Simulation summary

Task: estimate the r²SCAN+rVV10 result for a Pca2_1 HfO<sub>2</sub> (111) slab in vacuum (5 cation layers) (polar axis c, at +1.5% biaxial strain, with 1 × (OH⁻ added on the positive face and H⁺ added on the negative face) per 46 Å² cell) (remark: not checked against measurements).
Answer: cation sublattice layer spacing L1–L2 (L1 at the positive face of the polarization P) 2.886 Å, cation sublattice layer spacing L2–L3 (L1 at the positive face of the polarization P) 2.898 Å, cation sublattice layer spacing L3–L4 (L1 at the positive face of the polarization P) 2.905 Å and cation sublattice layer spacing L4–L5 (L1 at the positive face of the polarization P) 2.889 Å

Q: What does r²SCAN+rVV10 give for an unsupported 2-cation-layer Hf<sub>0.5</sub>Zr<sub>0.5</sub>O<sub>2</sub> (-111) slab cleaved from the monoclinic P21/c phase (Hf and Zr in alternate planes, with 4 × (O replaced by 2 F) on each face per 44 Å² cell) (remark: not checked against measurements; it may have no barrier to the lower form; only metastable)?
A: The interlayer separation Δz between cation planes 1 and 2 (plane 1 on the higher-vacuum-level side) is 3.357 Å.